First-principles data

Within RPBE at r2SCAN's lattice, the nitrogen-sulfur pair (N_P–S_P) in indium phosphide (InP) (Cs-symmetric defect, net charge +1) is found to have a N–In separation averaged over 4 neighbours of the defect's nitrogen atom (64-site supercell, single-k-point sampling) of 2.264 Å.